{"formula": "Sc6Ge2BiTe3", "sg": "C2/m", "xc": "r2SCAN meta-GGA", "dNN(Sc–Ge) [angstrom]": 2.70, "dNN(Sc–Bi) [angstrom]": 2.91, "dNN(Sc–Te) [angstrom]": 2.91}
{"formula": "KTiHF6", "sg": "P1", "xc": "r2SCAN meta-GGA", "dNN(H–F) [angstrom]": 1.05, "dNN(Ti–F) [angstrom]": 1.77, "dNN(K–F) [angstrom]": 2.65}
{"formula": "V2WAl", "sg": "P4/mmm", "xc": "r2SCAN meta-GGA", "dNN(V–W) [angstrom]": 2.65, "dNN(V–Al) [angstrom]": 2.69}
{"formula": "Li4AlOsO6", "sg": "C2", "xc": "r2SCAN meta-GGA", "dNN(Al–O) [angstrom]": 1.91, "dNN(Os–O) [angstrom]": 1.96, "dNN(Li–O) [angstrom]": 2.03}
{"formula": "SnBr4", "sg": "P2_1/c", "xc": "r2SCAN+rVV10", "dNN(Sn–Br) [angstrom]": 2.45}
{"formula": "Na3Cr2US6", "sg": "C2/m", "xc": "r2SCAN meta-GGA", "dNN(Cr–S) [angstrom]": 2.50, "dNN(U–S) [angstrom]": 2.71, "dNN(Na–S) [angstrom]": 2.75}
{"formula": "MgAu5Ge", "sg": "P4/mmm", "xc": "r2SCAN meta-GGA", "dNN(Au–Ge) [angstrom]": 2.65, "nearest-neighbour Au–Au distance [angstrom]": 2.89, "dNN(Mg–Au) [angstrom]": 2.89}
{"formula": "MgMo2Rh3", "sg": "P4/mmm", "xc": "r2SCAN meta-GGA", "dNN(Mo–Rh) [angstrom]": 2.67, "dNN(Mg–Rh) [angstrom]": 2.73}
{"formula": "YMn6Al6", "sg": "Imm2", "xc": "r2SCAN meta-GGA", "nearest-neighbour Mn–Mn distance [angstrom]": 2.51, "dNN(Mn–Al) [angstrom]": 2.59, "dNN(Y–Al) [angstrom]": 3.01}
{"formula": "Ti2Fe2CoIrAl2", "sg": "P-4m2", "xc": "r2SCAN meta-GGA", "dNN(Ti–Co) [angstrom]": 2.51, "dNN(Ti–Fe) [angstrom]": 2.51, "dNN(Fe–Al) [angstrom]": 2.52, "dNN(Ir–Al) [angstrom]": 2.55}
{"formula": "Li3Ca2MoO6", "sg": "C2/m", "xc": "r2SCAN+U", "dNN(Mo–O) [angstrom]": 1.98, "dNN(Li–O) [angstrom]": 2.00, "dNN(Ca–O) [angstrom]": 2.31}
{"formula": "YIn2Al", "sg": "P4/mmm", "xc": "r2SCAN meta-GGA", "nearest-neighbour In–In distance [angstrom]": 3.17, "dNN(Y–Al) [angstrom]": 3.17}
{"formula": "Ga(NH3)3F3", "sg": "P2_1/c", "xc": "r2SCAN+rVV10", "dNN(N–H) [angstrom]": 1.02, "dNN(H–F) [angstrom]": 1.82, "dNN(Ga–F) [angstrom]": 1.90}
{"formula": "Dy(SO4)F", "sg": "Pnma", "xc": "r2SCAN meta-GGA", "dNN(S–O) [angstrom]": 1.45, "dNN(Dy–F) [angstrom]": 2.18}
{"formula": "Ba6Si2O", "sg": "P2_1/c", "xc": "r2SCAN meta-GGA", "dNN(Ba–O) [angstrom]": 2.72, "dNN(Ba–Si) [angstrom]": 3.29}
{"formula": "C12H8F2N2O2", "sg": "P-1", "xc": "r2SCAN+rVV10", "dNN(H–O) [angstrom]": 1.01, "dNN(H–N) [angstrom]": 1.02, "dNN(C–H) [angstrom]": 1.08, "dNN(C–O) [angstrom]": 1.24, "dNN(C–N) [angstrom]": 1.33, "dNN(C–F) [angstrom]": 1.35}
{"formula": "YAuAl", "sg": "P-62m", "xc": "r2SCAN meta-GGA", "dNN(Au–Al) [angstrom]": 2.68, "dNN(Y–Au) [angstrom]": 3.00}
{"formula": "UZr2F11", "sg": "Ibam", "xc": "r2SCAN+U", "dNN(Zr–F) [angstrom]": 2.03, "dNN(U–F) [angstrom]": 2.42}
{"formula": "BaPt2GeSb", "sg": "P2_1/m", "xc": "r2SCAN meta-GGA", "dNN(Pt–Ge) [angstrom]": 2.56, "dNN(Pt–Sb) [angstrom]": 2.68, "dNN(Ba–Pt) [angstrom]": 3.34}
{"formula": "FePd7", "sg": "I4/mmm", "xc": "r2SCAN meta-GGA", "dNN(Fe–Pd) [angstrom]": 2.70, "nearest-neighbour Pd–Pd distance [angstrom]": 2.70}
{"formula": "FePt5Ga2", "sg": "Cmmm", "xc": "r2SCAN meta-GGA", "dNN(Fe–Pt) [angstrom]": 2.58, "dNN(Pt–Ga) [angstrom]": 2.67}
{"formula": "CaRuB4", "sg": "Pbam", "xc": "r2SCAN meta-GGA", "nearest-neighbour B–B distance [angstrom]": 1.72, "dNN(Ru–B) [angstrom]": 2.28, "dNN(Ca–B) [angstrom]": 2.63}
{"formula": "Sc3Ni2Si2", "sg": "Pbcm", "xc": "r2SCAN meta-GGA", "dNN(Ni–Si) [angstrom]": 2.31, "dNN(Sc–Ni) [angstrom]": 2.66, "dNN(Sc–Si) [angstrom]": 2.74}
{"formula": "LaCoCu", "sg": "P2_1/c", "xc": "r2SCAN meta-GGA", "nearest-neighbour Co–Co distance [angstrom]": 2.29, "dNN(Co–Cu) [angstrom]": 2.51, "dNN(La–Co) [angstrom]": 2.84}
{"formula": "V4S9Br4", "sg": "P4/nmm", "xc": "r2SCAN+rVV10", "nearest-neighbour S–S distance [angstrom]": 2.03, "dNN(V–S) [angstrom]": 2.38, "dNN(V–Br) [angstrom]": 2.61}
{"formula": "Y2AlSb", "sg": "Amm2", "xc": "r2SCAN+rVV10", "dNN(Al–Sb) [angstrom]": 2.82, "dNN(Y–Al) [angstrom]": 2.98}
{"formula": "Cs3Rb3CaCl8", "sg": "R-3m", "xc": "r2SCAN+rVV10", "dNN(Ca–Cl) [angstrom]": 2.76, "dNN(Rb–Cl) [angstrom]": 3.24, "dNN(Cs–Cl) [angstrom]": 3.41}
{"formula": "CuF2", "sg": "Pnma", "xc": "r2SCAN+U", "dNN(Cu–F) [angstrom]": 1.87}
{"formula": "Ag2CuTaS4", "sg": "Pmn2_1", "xc": "r2SCAN meta-GGA", "dNN(Cu–S) [angstrom]": 2.28, "dNN(Ta–S) [angstrom]": 2.28, "dNN(Ag–S) [angstrom]": 2.51}
{"formula": "Rb2Cu2MnCl6", "sg": "C2/m", "xc": "r2SCAN+U+rVV10", "dNN(Cu–Cl) [angstrom]": 2.22, "dNN(Mn–Cl) [angstrom]": 2.52, "dNN(Rb–Cl) [angstrom]": 3.29}
{"formula": "SrCr3(P2O7)2", "sg": "P2_1/c", "xc": "r2SCAN+U", "dNN(P–O) [angstrom]": 1.51, "dNN(Cr–O) [angstrom]": 2.04, "dNN(Sr–O) [angstrom]": 2.58}
{"formula": "C26H30N8O6S2", "sg": "P-1", "xc": "r2SCAN+rVV10", "dNN(H–N) [angstrom]": 1.01, "dNN(C–H) [angstrom]": 1.08, "nearest-neighbour N–N distance [angstrom]": 1.26, "dNN(C–N) [angstrom]": 1.33, "nearest-neighbour C–C distance [angstrom]": 1.38, "dNN(O–S) [angstrom]": 1.47}